DFT results

crystal; case; method; remark; result
single Cd atom on freestanding 1H-MoSe₂ monolayer with one Se vacancy in the top Se layer; at the transition state for passing through; r2SCAN+rVV10; -; "out-of-plane position relative to the sheet centre plane -1.88 angstrom; Bader effective charge of Cd, positive for electron loss 0.54 e; m_Hirshfeld(Cd) 0.07 μB; net spin magnetization 2 μB; nearest-neighbour Cd–Se distance 2.38 angstrom; nearest-neighbour Cd–Mo distance 2.69 angstrom"
lone strontium adatom on suspended monolayer 1H-MoTe₂ with one oxygen dopant replacing an Te atom of the upper face; at the transition state for passing through; r2SCAN+rVV10; -; "out-of-plane position relative to the sheet centre plane -3.70 angstrom; Bader effective charge of Sr, positive for electron loss 1.46 e; m_Hirshfeld(Sr) 0.00 μB; net spin magnetization 0.0 μB; nearest-neighbour Sr–Te distance 2.92 angstrom; deformation energy of the sheet 4.88 eV"
lone yttrium atom on a free-standing one-layer h-BN membrane with a 21.8° pentagon/heptagon tilt grain boundary of the N-N bonded type; at the transition state for passing through; r2SCAN+rVV10; the highest hop lies on one face, not in the crossing; "out-of-plane position relative to the sheet centre plane 2.17 angstrom; Bader effective charge of Y, positive for electron loss 0.72 e; m_Hirshfeld(Y) 0.83 μB; net spin magnetization 1 μB; nearest-neighbour Y–N distance 2.47 angstrom; nearest-neighbour Y–B distance 2.51 angstrom"
one Zn atom on free-standing monolayer 1H-WSe2 with O in place of one Se of the upper face; at the transition state for passing through; r2SCAN+rVV10; -; "out-of-plane position relative to the sheet centre plane -0.46 angstrom; Bader effective charge of Zn, positive for electron loss 0.42 e; m_Hirshfeld(Zn) 0.00 μB; net spin magnetization 0.0 μB; nearest-neighbour Zn–Se distance 2.31 angstrom; nearest-neighbour Zn–W distance 2.49 angstrom"
single V atom on freestanding monolayer 1H-WS₂ with one W and three adjacent S atoms removed from the upper face; where it lands from above; r2SCAN+rVV10; this method missed its lab check; out-of-plane position relative to the sheet centre plane -0.19 angstrom
single Nb atom on freestanding 1H-MoSe₂ monolayer with one Se vacancy in the top Se layer; where it lands from below; r2SCAN+rVV10; this method missed its lab check; out-of-plane position relative to the sheet centre plane -3.11 angstrom
Re adatom on a free-standing 1T-ZrS₂ monolayer containing a single top-layer S vacancy; at the transition state for passing through; r2SCAN+rVV10; -; "out-of-plane position relative to the sheet centre plane -0.03 angstrom; Bader effective charge of Re, positive for electron loss -0.24 e; m_Hirshfeld(Re) 0.45 μB; net spin magnetization 1 μB; nearest-neighbour Re–S distance 2.39 angstrom; nearest-neighbour Re–Zr distance 2.41 angstrom"
lone niobium adatom on suspended monolayer 1H-WS₂ with one oxygen dopant replacing an S atom of the upper face; at the transition state for passing through; r2SCAN+rVV10; -; "out-of-plane position relative to the sheet centre plane -0.74 angstrom; Bader effective charge of Nb, positive for electron loss 1.42 e; m_Hirshfeld(Nb) 0.22 μB; net spin magnetization 1 μB; nearest-neighbour Nb–O distance 2.02 angstrom; nearest-neighbour Nb–S distance 2.30 angstrom"